Computed values

| formula | symmetry | system | method | remark | result |
|---|---|---|---|---|---|
| VMo3O8 | P1, No. 1 | - | r²SCAN | - | volume 10.8 Å^3/atom |
| Ti3O3N2 | Cmcm, No. 63 | - | G₀W₀@r2SCAN | - | calculated G0W0+SOC direct–fundamental gap difference 0.12 eV |
| Ba4Mo14N21 | P-6, No. 174 | - | r²SCAN | - | bulk modulus B 217 GPa |
| LiMgCdGaO4 | Pc, No. 7 | interstitial H atom (H_i) | the study of a defect in DD-RSH-CAM (with r2SCAN's lattice and size correction) | - | acceptor charge transition level (CTL) of the defect above EV in DD-RSH-CAM 5.29 eV; min(ET − EV, EC − ET) for the deepest defect level in DD-RSH-CAM 0.31 eV; DD-RSH-CAM donor level of Hi below the conduction band minimum 0.31 eV; formation energy of interstitial H⁺ with the Fermi level at the valence band maximum (DD-RSH-CAM, H2 gas reference) -3.46 eV |
| Sr2Ca3V3O13 | P21/m | - | r2SCAN+U | - | magnetic moment 0.00 Bohr magnetons per atom |
| Ba2V2O7 | C2/c, No. 15 | - | LAK | - | magnetic moment 0.00 Bohr magnetons per atom |
| TlBi3In7SbS18 | Pm, No. 6 | - | HSE06+D3 | - | formation enthalpy -0.57 eV/atom |
| CeMgZr3N6 | P21/m, No. 11 | - | r2SCAN, at 300 K with vibrations | - | phonon-corrected volume V at 300 K from the r2SCAN meta-GGA 12.70 Å^3/atom |
| BaIrAs2 | P21/m, No. 11 | - | r²SCAN | - | calculated band gap Eg 0.00 eV |
| CaSc7Ta2C6Cl6 | C2/m | - | r²SCAN | - | formation enthalpy -1.55 eV/atom |
| YBi11W4Te4O42 | P1, No. 1 | neutral O vacancy defect (v_O) | r2SCAN+U | - | change in total cell magnetization due to one vacancy 0.00 μ_B |
| Ga15PbSnSb15 | R3m, No. 160 | (10-10) surface | r2SCAN+rVV10 | perhaps lowered by a distortion | E_surf 0.76 J/m2 |
| Ti2SnO6 | P-31m, No. 162 | neutral O vacancy defect (v_O) | r²SCAN | - | change in total cell magnetization due to one vacancy 0.00 μ_B |
| Ca2HfO4 | Pbam | (111) surface | G₀W₀@r2SCAN, with the vacuum from r2SCAN | - | E_vac − E_VBM (G0W0, lowest-energy surface) 6.57 eV; G0W0 electron affinity of the most stable surface 0.29 eV |
| Sr4Co3O10 | P21/c, No. 14 | - | r²SCAN | - | calculated band gap Eg 0.35 eV |
| ScAs5O14 | P21, No. 4 | - | r²SCAN | - | bulk modulus B 55 GPa |